{"compound": "Al8C3Si2Ge", "space_group": "Cm", "method": "SCAN", "remark": "doubtful: it includes the strain energy of another functional's geometry", "enthalpy of mixing ΔH_mix from the Cm end members Al8C3Si3 and Al8C3Ge3 [meV/atom]": -2.966}